Calculations on Pd₅Ni₇ (space group C2/m, no. 12) with DFT-r2SCAN yield an elastic constant C46 of -1.5 GPa. With r2SCAN+U shifted to the HSE06 gap, we obtain for Zn2MnWO6 (space group P21/c) a refractive index extrapolated to infinite wavelength of 2.30, an electronic contribution to the dielectric constant of 5.30, a refractive index at 589 nm of 2.44, an optical birefringence (λ → ∞) of 0.131, a Δn(589 nm) of 0.175 and a lowest photon energy with direct absorption coefficient α_dir ≥ 1 μm⁻¹ of 2.70 eV. Calculations on VNb₂Sb (space group P4₂/mmc, no. 131) with DFT-r2SCAN yield an electric field gradient (EFG) V_zz at niobium nuclei of -3.27 ×10²¹ V/m², a quadrupole asymmetry parameter for niobium of 0.72, a magnitude of the Nb quadrupole coupling constant of 25.3 MHz, a highest-frequency Nb NQR line of 4.03 MHz, an electric field gradient (EFG) V_zz at vanadium nuclei of -1.77 ×10²¹ V/m² and a quadrupole asymmetry parameter for vanadium of 0.00. Calculations on AmCuRa₂O₆ (space group I4/mmm, no. 139) with DFT-r2SCAN yield a density of states effective mass for electrons of 7.6 m₀, a N_c at 300 K of 5.2e+20 per cm³, an E(next same-spin CB) − E(lowest CB) of 0.44 eV, an effective mass (holes) of 8.8 m₀, a m_dh* of 10 m₀ and a valence-band effective DOS at 300 K of 8e+20 per cm³.